Computed values

Compound & Symmetry & Case & Theory & Result \\
\hline
SnHgCu2Se3Te & Cm, #8 & - & PBEsol & volume 25.4 Å³/atom \\
Mg2CdHgSe4 & I-4 & - & r²SCAN & static dielectric constant 10.2 \\
ordered InAs0.25Sb0.75 & Pmm2, #25 & biaxial ε∥ = +2%, (001) plane & PBEsol & calculated band gap 0.00 eV \\
MnScGe & P-62m, #189 & - & HSE06 & formation energy -0.66 eV/atom \\